Simulation summary

Q: What does r2SCAN+U give for CoRuO₄ in P2₁/c, No. 14?
A: The hydrostatic pressure coefficient of the energy gap is -10.3 meV/GPa, the calculated band gap volume deformation potential is 2.18 eV, the calculated derivative of the smallest direct gap with respect to ln V is 1.41 eV, the logarithmic volume derivative of the magnetic moment is 0.57 and the inverse volume compressibility is 211 GPa.

Task: estimate the r2SCAN result for Ba₂Zn(BO₃)₂ in C2/m, No. 12.
Answer: hydrostatic pressure coefficient of the energy gap 63.9 meV/GPa, calculated band gap volume deformation potential -4.43 eV, calculated derivative of the smallest direct gap with respect to ln V -4.43 eV and inverse volume compressibility 69.3 GPa

Task: estimate the r2SCAN result for NaAlSe2 in I4/mcm.
Answer: hydrostatic pressure coefficient of the energy gap 118 meV/GPa, calculated band gap volume deformation potential -3.61 eV, calculated derivative of the smallest direct gap with respect to ln V -4.11 eV and inverse volume compressibility 30.5 GPa

Task: estimate the r2SCAN result for Ba₂BiV₃O₁₁ in P2₁/c, No. 14.
Answer: hydrostatic pressure coefficient of the energy gap 2.9 meV/GPa, calculated band gap volume deformation potential -0.18 eV, calculated derivative of the smallest direct gap with respect to ln V -0.38 eV and inverse volume compressibility 60.9 GPa